DFT (PBEsol) gives an I substitutional on Se (ISe) (site 1 of 7) in a sheet of Ga6In2Se7S (on 1 of 14 sublattice sites) (remark: doubtful) a vacuum work function of 4.3 eV.

r²SCAN+rVV10 gives a Ni substitutional on Pd (NiPd) in Pd2Pt9Ti (P4/mmm) (on 1 of 4 sublattice sites) a substitutional energy of 0.0 eV.